DFT results

Q: What does DFT-r2SCAN give for CaMg2WO6 (space group P21/c) (remark: doubtful)?
A: The mh* (harmonic average over directions) is 2.604 m₀.